DFT results

Q: What does PBE+D3(BJ) give for a freestanding sheet of monoclinic W2MoS3Se3 [#8] (thickness of 2 layers) (remark: doubtful)?
A: The EA is 4.14 eV.

Task: estimate the LDA result for the trigonal Al2CS (11-20) surface [#156] (3.5 Å thin film).
Answer: EA 3.77 eV

Q: What does HSE06@PBE give for the rutile tin dioxide (110) surface (10.1 Å thin film)?
A: The EA is 6.42 eV.
Experimentally, SnO2 (P42/mnm) has an electron affinity of 4.9 eV.

Task: estimate the rev-vdW-DF2 result for a sheet of Ge2Bi3SbTe8 [Pm] (1 layer).
Answer: EA 4.32 eV

Q: What does r2SCAN+rVV10 give for the orthorhombic silver indium sulfide (100) surface (10.5 Å thin film)?
A: The EA is 4.76 eV.

Task: estimate the PBE result for the monoclinic ordered Ge0.5Si0.5O2 (001) surface [#5] (6.3 Å thin film).
Answer: EA 5.19 eV

Task: estimate the HSE06@PBE result for the rutile-type silica (001) surface (4.0 Å thin film).
Answer: EA 4.38 eV
When SiO2 (amorphous) is measured, the electron affinity is 0.9 eV (298 K).

Task: estimate the LDA result for the trigonal Ge5C (11-20) surface [#156] (7.5 Å thin film).
Answer: EA 4.68 eV

Q: What does HSE06@PBE give for the trigonal ordered Ga0.5Al0.5P (11-20) surface [#156] (3.9 Å thin film)?
A: The EA is 3.49 eV.

Task: estimate the optB86b-vdW result for a freestanding sheet of hexagonal ordered In0.5Ga0.5Se [#186] (1 layer thick) (remark: doubtful).
Answer: EA 4.42 eV

Q: What does PBE give for a freestanding sheet of ordered SnS1.5Se0.5?
A: The EA is 5.23 eV.

Q: What does r2SCAN give for the chalcopyrite copper indium sulfide (110) surface [#122] (5.9 Å thin film)?
A: The EA is 4.19 eV.
Experiment gives CuInS2 (chalcopyrite, I-42d) an electron affinity of 4.04 eV.

Task: estimate the HSE06@PBE result for a (110)-oriented surface of orthorhombic SnS (tin monosulfide) [#62] (3.8 Å thin film).
Answer: EA 4.01 eV
In the lab, SnS (Pnma) shows an electron affinity of 3.65 eV (single crystal, 300 K, XPS and IPES).

Q: What does PBEsol give for the wurtzite lithium bromide (10-10) surface [#186] (10.7 Å thin film)?
A: The EA is 2.22 eV.

Task: estimate the PBE result for the (11-20) surface of ZnSiP2 [P3m1] (9.5 Å film).
Answer: EA 4.77 eV

Q: What does PBE give for the (11-20) surface of AlGaN2 [P3m1] (7.9 Å film)?
A: The EA is 3.48 eV.

Task: estimate the PBE+D3(BJ) result for a freestanding sheet of trigonal WSSe [#164] (thickness of 3 layers) (remark: doubtful).
Answer: EA 4.29 eV

Task: estimate the PBEsol result for the (10-10) surface of wurtzite AlN [P63mc] (10.8 Å film).
Answer: EA 3.20 eV
In experiments on AlN (wurtzite, P63mc), the electron affinity is 1.9 eV (298 K).

Q: What does PBEsol give for the (0001) surface of β-Ge3N4 [P63/m] (4.6 Å film)?
A: The EA is 5.66 eV.

Task: estimate the HSE06@PBE result for the (0001) surface of corundum-type In2O3 [R-3c] (9.7 Å film).
Answer: EA 4.91 eV
Measurements on In2O3 (Ia-3) find an electron affinity of 4.5 eV.

Q: What does AM05 give for a neutral Te-on-Se antisite (next to 1 Al and 2 In) in a sheet of In2Al2Se3Te3 (20-atom cell) (remark: doubtful)?
A: The EA is 4.70 eV.

Task: estimate the HSE06 result for the chalcopyrite zinc tin arsenide (110) surface (10.3 Å thin film).
Answer: EA 4.33 eV

Task: estimate the r2SCAN result for the orthorhombic SrBiO2Cl (100) surface [#63] (5.7 Å thin film).
Answer: EA 3.51 eV

Q: What does r2SCAN give for the monoclinic ordered CdS0.5Se0.25Te0.25 (010) surface [#8] (8.6 Å thin film)?
A: The EA is 4.00 eV.

Q: What does PBE0@PBE give for a (100)-oriented surface of monoclinic LaLuO3 (lanthanum lutetium oxide) [#11] (11.9 Å thin film)?
A: The EA is 1.32 eV.

Q: What does LAK give for a (100)-oriented surface of tetragonal KGaF4 (potassium tetrafluorogallate) [#119] (3.7 Å thin film)?
A: The EA is 3.05 eV.

Q: What does LAK give for a (100)-oriented surface of orthorhombic niobium vanadium oxide (NbVO5) [#31] (3.7 Å thin film)?
A: The EA is 4.60 eV.

Task: estimate the WC result for the corundum-type rhodium(III) oxide (0001) surface (7.0 Å thin film).
Answer: EA 4.50 eV

Task: estimate the LDA result for a freestanding sheet of monoclinic ordered Zr0.5Ti0.5PCl [#6] (thickness of 3 layers) (remark: doubtful).
Answer: EA 5.63 eV

Q: What does RPBE give for the trigonal Ga2NP (11-20) surface [#156] (7.1 Å thin film)?
A: The EA is 4.16 eV.

Q: What does r2SCAN+rVV10 give for a freestanding sheet of rhombohedral boron nitride (1 layer thick)?
A: The EA is 0.86 eV.
When BN (cubic, F-43m) is measured, the electron affinity is -0.3 eV.

Task: estimate the r2SCAN+rVV10 result for a freestanding sheet of monoclinic ordered Sn0.75Si0.25S2 [#12] (thickness of 2 layers).
Answer: EA 5.36 eV